DFT results

r2SCAN gives an In atom (bonded to 5 O; 3.59 Å from the defect) at an O vacancy holding two H (charge 0; as two H on metals; the missing O was bonded to 2 In and 2 Zn; nearest metals Zn at 2.1 Å, In at 2.2 Å, Zn at 2.6 Å, In at 3.2 Å and Ga at 3.4 Å) in reduced-density amorphous InGaZnO4 (ρ = 5.24 g cm⁻³) (remark: such values missed their lab check, which had only other elements; a learned potential made the glass; includes a lasting rearrangement of the glass) a ¹¹⁵In C_Q of -200 MHz and a quadrupole asymmetry parameter η of 0.77.